DFT results

DFT (r2SCAN) run on O vacancy with added 2 F near the interface of SiO2 on the polar faces of 4H-SiC, 5.0 Å into the amorphous SiO2 from interface 1, the Si face, (0001), of 4H-SiC against SiO2 (remark: one site in one model; not checked against measurements) finished: binding energy (positive if bound) relative to 2 separate atoms of interstitial F 3.2 Å into the amorphous SiO2 (Fermi level at the VBM of 4H-SiC) = 9.45 eV, binding energy (positive if bound) relative to 2 separate atoms of interstitial F 3.2 Å into the amorphous SiO2 (Fermi level at mid-gap of 4H-SiC) = 6.85 eV, binding energy (positive if bound) relative to 2 separate atoms of interstitial F 3.2 Å into the amorphous SiO2 (Fermi level at the CBM of 4H-SiC) = 4.24 eV